Computed values

With PBEsol, we obtain for WTi (space group Cmm2) (on the lattice of WMo) a calculated energy band gap of 0.0 eV.

With r2SCAN, we obtain for IrCoIn₂ (space group P4/mmm, No. 123) a mass density of 12.42 g/cc, a mean nearest-neighbor separation of 2.732 Å, a cell parameter a of 3.149 Å, a cell parameter along the c axis of 6.480 Å and an average distance from the In site to its 14 nearest neighbors of 2.937 Å.

With r2SCAN, we obtain for RbKCu4Cl4I2 (space group Pm) (+1.5% biaxial strain in the (100) plane) a calculated energy band gap of 2.4 eV.

Calculations on ZnPbSSe (space group R3m, No. 160) with PBEsol (remark: without LO-TO splitting) yield a maximum zone-center phonon frequency (no LO-TO splitting) of 213 cm⁻¹.

Calculations on LaAg2Sn2 (space group I4/mmm) with PET-MAD-S 1.6 (machine-learned potential) yield an enthalpy of formation of -0.5 eV per atom.

Calculations on VGaF₃ (space group Pm-3m, No. 221) (+2% equibiaxial strain in (001), other strain components zero) with PBEsol yield a largest local spin magnetic moment μ_spin of 2.256 Bohr magnetons, a strain-induced change in total energy of 6.648 meV atom⁻¹ and an average in-plane stress (σxx + σyy)/2 (tensile > 0) of 3.743 GPa.

Calculations on Au₃AsSeS₂ (space group Cm, No. 8) with LDA yield a volume per atom of 21 Å^3/atom.

Calculations on CrCo2Zn3 (space group Cmmm) with PET-OMat-S (machine-learned potential) (remark: without LO-TO splitting) yield a maximum zone-center phonon frequency (no LO-TO splitting) of 263 cm⁻¹.